DFT results

r2SCAN+rVV10 gives V_S+F near the h-BN/1L-MoS2 interface (defect depth 1.5 Å from interface 1, host monolayer MoS2) (remark: one site in one model; includes a wider rearrangement of the stack; a broken-symmetry spin state; not checked against measurements) a binding energy (positive if bound) relative to interstitial F 0.2 Å into the monolayer MoS2 (Fermi level at the CBM of monolayer MoS2) of 1.45 eV.
harmonic transition-state theory on optB88-vdW//rev-vdW-DF2 gives the reaction Hf(cyclo[CCHCHCHCH])(NH)Cl* → Hf(cyclo[CCHCHCHCH])(NH)* + Cl* on Hf/N-terminated HfN(100) (remark: the same calculation in rev-vdW-DF2 missed its lab check on barriers) a log10 of the forward rate constant in s⁻¹ (200 °C) of 3.1, a log10 of the forward rate constant in s⁻¹ (300 °C) of 4.8, a log10 of the forward rate constant in s⁻¹ (400 °C) of 6.1 and a log10 of the backward rate constant in s⁻¹ (300 °C, per site at unit coverages) of 8.4.
DFT-r2SCAN predicts that the point defect Mg(Ti) in titanium monosilicide (Pnma) (remark: not checked against measurements) has a solution energy (against bulk Mg and bulk Ti) of 2.44 eV.
ωB97M-V with measured sublimation enthalpies and rev-vdW-DF2's formation energy of the solid gives the reaction Cu(hfac)2(g) + 2 [Al(CH3)2Cl]2(g) + 21/2 H2(g) → CuAl(s) + Al(hfac)(CH3)2(g) + 2 Al(CH3)Cl2(g) + CH3CCH(g) + C2H4(g) + 4 CH4(g) + 2 H2O(g) + 6 HF(g) (hfac: hexafluoroacetylacetonate) (remark: this method missed its lab check) a reaction enthalpy at 298 K of -4.96 eV.